Calculated properties

compound	symmetry	functional	remark	highest zone-center phonon [cm⁻¹]
KHgF	No. 129	r2SCAN	without LO-TO splitting	231